Computed values

When one Br atom captured by the Ni monovacancy in cubic NiAl (nickel monoaluminide) (Pm-3m, no. 221) (Br with 8 Al and 6 Ni neighbors) is calculated with DFT (r2SCAN) (remark: rough, from a coarse k-mesh), the relaxation volume is 14.2 Å^3. We ran DD-r2SCAN on a substitutional N impurity at the O site in rhombohedral lanthanum aluminate (energetically preferred configuration in each charge state) (remark: rough, as the host's stress is far from linear; not checked against measurements) and found that its relaxation volume of the defect with charge 0 is 2.5 Å^3.